First-principles data

Q: What does PBEsol give for a two-dimensional (2D) nanosheet of ordered Sb2S1.5Se0.5Te (uniaxial strain of +2.4% in the sheet plane, transverse to the shortest primitive vector)?
A: The resulting in-plane strain in the transverse direction is -0.514 %.

Task: estimate the PBE result for a two-dimensional (2D) nanosheet of CoNbS4 (+1% uniaxial strain along the shortest lattice vector).
Answer: resulting in-plane strain in the transverse direction -0.208 %